Simulation summary

Formula  System  Theory  Remark  Result
polar orthorhombic Hf0.5Zr0.5O2 (space group Pca2_1) with 6.25% of the cations replaced by Sc and 6.25% by P  0 GPa, Hf14Zr14Sc2P2O64 quasirandom supercell, single configuration  DFT-HSE06  not checked against measurements  lattice parameter a 5.259 Å; unit-cell edge b 5.015 Å; c lattice parameter 5.085 Å
amorphous-phase SiO2, θ(F) = 4.1 nm⁻²  ligand transfer F* + SnCl4 → Cl* + SnFCl3, which hands Cl to a top Si atom (originally bonded to 3 O and 1 F), cell area 1.45 nm²  transition-state theory on r2SCAN+rVV10  this method missed its lab check on barriers; one patch of a glass that a learned potential made; the surface is metastable, as it has a lower form  log10 of the pseudo-first-order rate constant in s⁻¹ per free site, from the gas at 1 Torr and 150 °C -11.8; log10 of the pseudo-first-order rate constant in s⁻¹ per free site, from the gas at 1 Torr and 250 °C -9.5; log10 of the pseudo-first-order rate constant in s⁻¹ per free site, from the gas at 1 Torr and 350 °C -7.9; base-10 logarithm of the forward rate constant in s⁻¹ at 150 °C, with the adsorbed state as the initial state -6.7; base-10 logarithm of the forward rate constant in s⁻¹ at 250 °C, with the adsorbed state as the initial state -3.2; base-10 logarithm of the forward rate constant in s⁻¹ at 350 °C, with the adsorbed state as the initial state -0.9
pristine GaN (10-10) facet  surface Ga atom (bonded to 3 N, and to O of the adsorbate; level with the adsorbate-free surface's top heavy atom; one of 2 alike) beside reacted RuO4 (split into O3Ru (on Ga and N) and O (on Ga)), θ = 1.01 nm⁻²  PBEsol ΔSCF on r2SCAN+rVV10 geometries  its lab check passed, but had no case like this; its calibration, in a metal, may not carry over; other products may be lower  BE(Ga 2p3/2) relative to E_vac of the surface prior to adsorption (single-line experimental calibration) 1121.69 eV
amorphous In-Ga-Zn oxide (In:Ga:Zn = 1:4:1)  O atom (bonded to 2 In and 1 Ga; 3.54 Å from the defect) at an O vacancy holding one H (charge -1; as H on metal; the missing O was bonded to 1 In, 1 Ga and 1 Zn; nearest metals Ga at 1.5 Å, In at 1.8 Å, Zn at 2.3 Å, In at 3.4 Å and Ga at 3.6 Å)  HSE06 on r2SCAN geometries  such values missed their lab check; a learned potential made the glass; metals trap two of the electrons, and in HSE06 such forms are almost never as stable as charge +1  ¹⁷O C_Q 6.48 MHz